Calculated properties

Calculations on C₁₄H₁₂O₈S₄ (P-1) (4.5 GPa) with DFT-LDA yield a hole effective mass (harmonic mean over directions) of 2.584 m0.
Calculations on C3H9ClSi (P21/m) (+2% biaxial strain in the (100) plane) with rVV10 (remark: doubtful) yield a hole effective mass (harmonic mean over directions) of 2.041 m0.
With r²SCAN+D4, we obtain for C₄Br₂F₆Te (C2/c) a hole effective mass (harmonic mean over directions) of 2.424 m0.
Calculations on cesium potassium gold antimonide (CsK₂Au₃Sb₂) (R-3m) with PBEsol+D3 yield a hole effective mass (harmonic mean over directions) of 0.201 m0.
With mBJ, we obtain for thallium hexachlorostannate (Tl₂SnCl₆) (Fm-3m) a hole effective mass (harmonic mean over directions) of 1.293 m0.
With DFT-LDA, we obtain for Zn₃SiSe₂F₆ (P-3m1) a hole effective mass (harmonic mean over directions) of 2.683 m0.
With rSCAN, we obtain for α-cristobalite silica (P4₁2₁2) a hole effective mass (harmonic mean over directions) of 1.868 m0.
Calculations on PbSnMgSe3 (Imm2) with DFT-LDA (remark: doubtful) yield a hole effective mass (harmonic mean over directions) of 0.185 m0.
Calculations on Cd₂SeO (P-4m2) with HISS (remark: doubtful) yield a hole effective mass (harmonic mean over directions) of 0.765 m0.
Calculations on ZrTiO4 (P-421m) with r²SCAN+rVV10 yield a hole effective mass (harmonic mean over directions) of 2.214 m0.
Calculations on Pb₃STeSe (C2/m) ((100) biaxial strain, ε = +1.2%) with HSE (remark: doubtful) yield a hole effective mass (harmonic mean over directions) of 0.146 m0.
With r²SCAN+D3(BJ), we obtain for C₁₀H₆Te₂ (P-1) ((001) biaxial strain, ε = -1.2%) a hole effective mass (harmonic mean over directions) of 1.586 m0, an elastic strain energy of 0.271 meV/atom and an average in-plane stress (tensile positive) of -0.314 GPa.
Calculations on Ag₂PdF₃Br (Amm2) with GGA-PBEsol (remark: doubtful) yield a hole effective mass (harmonic mean over directions) of 1.554 m0.
With rev-vdW-DF2, we obtain for arsenic pentachloride (AsCl₅) (C2/m) (1 GPa) (remark: doubtful) a hole effective mass (harmonic mean over directions) of 1.615 m0.
With mBEEF, we obtain for BiAsSe₂Te (R-3m) a hole effective mass (harmonic mean over directions) of 0.516 m0.
With vdW-DF-cx, we obtain for ordered Ba₀.₅Sr₀.₅HfO₃ (P4/mmm) (remark: doubtful) a hole effective mass (harmonic mean over directions) of 1.208 m0.
Calculations on C₄H₄TlI₃N₂ (P-1) (2 GPa) with N12 (remark: doubtful) yield a hole effective mass (harmonic mean over directions) of 4.099 m0.
Calculations on Sr2Ca2MgCdP4 (Cm) (-1% uniaxial strain along [100]) with GGA-PBEsol yield a hole effective mass (harmonic mean over directions) of 0.395 m0, an elastic strain energy of 0.543 meV/atom and a uniaxial stress (+ tensile, − compressive) of -0.684 GPa.
With SG4, we obtain for Mg2Zn5S5Se2 (R3m) a hole effective mass (harmonic mean over directions) of 0.408 m0.
With DFT-LDA, we obtain for ordered MoSe₀.₂₅Te₁.₇₅ (P3m1) ((0001) biaxial strain, ε∥ = -3.6%, ε⊥ = 0) (remark: doubtful: the gap is so narrow that the bands may be inverted) a hole effective mass (harmonic mean over directions) of 0.619 m0.
Calculations on C4H20B4Cl2N2O6 (P-1) (+2.4% uniaxial strain along [010], other dimensions held) with rVV10 (remark: doubtful) yield a hole effective mass (harmonic mean over directions) of 6.098 m0.
Calculations on Zn₂Al₂N₂SO (Pm) with GGA-PBEsol yield a hole effective mass (harmonic mean over directions) of 0.526 m0, a G_VRH of 43.58 GPa, a VRH Young's modulus of 117.1 GPa, a Voigt-Reuss-Hill Poisson ratio ν_VRH of 0.344 and a polycrystalline longitudinal sound velocity of 6.591 km s⁻¹.
Calculations on NaTlAu2I4 (I222) with DFT-LDA yield a hole effective mass (harmonic mean over directions) of 0.756 m0.
Calculations on ordered Ga₀.₅Al₀.₅N (Cm) ((100) biaxial strain, ε = +1.5%) with r²SCAN yield a hole effective mass (harmonic mean over directions) of 0.558 m0, an elastic strain energy of 6.804 meV/atom and an average in-plane stress (tensile positive) of 6.706 GPa.
With rVV10, we obtain for C3H12AlN (R3m) (+2.4% biaxial strain in the (11-20) plane) (remark: doubtful) a hole effective mass (harmonic mean over directions) of 3.293 m0.
Calculations on Zn2Cd2SSeTe2 (Amm2) (-2.4% biaxial strain in the (001) plane) with GLLB-SC yield a hole effective mass (harmonic mean over directions) of 0.231 m0.
Calculations on Ga2Al4P5As (P3m1) with TASK yield a hole effective mass (harmonic mean over directions) of 0.408 m0 and a median energy of optical transitions of 5.872 eV.
Calculations on C₃H₅ClN₂O (P2₁/c) with rVV10 (remark: doubtful) yield a hole effective mass (harmonic mean over directions) of 3.544 m0.
Calculations on Ba2SrSn2O7 (I4/mmm) (at 15 GPa) with r²SCAN (remark: doubtful) yield a hole effective mass (harmonic mean over directions) of 2.169 m0.
With mTASK, we obtain for SrPb2SnTe3S (Pm) a hole effective mass (harmonic mean over directions) of 0.159 m0.
Calculations on ordered MgPbS₁.₅Se₀.₅ (Cmm2) with DFT-LDA yield a hole effective mass (harmonic mean over directions) of 0.488 m0.
With GLLB-SC, we obtain for sodium indium bismuth iodide (Na₂InBiI₆) (R3) ((0001) biaxial strain, ε∥ = +1%, ε⊥ = 0) a hole effective mass (harmonic mean over directions) of 0.522 m0.